Simulation summary

OH-terminated α-cristobalite SiO$_{2}$(101) (4.9 single silanols/nm²), etch step (*O)3SiF + HF(g) + NH3(g) → (*O)2SiF2 + *OH + NH3(g) (HF breaking the Si-O back bond, with NH3 as the proton's relay), 1.63 nm² surface cell
functional: r2SCAN+rVV10
remark: not checked against measurements; a better way to the gas may need less
desorption energy of the gaseous product: 0.67 eV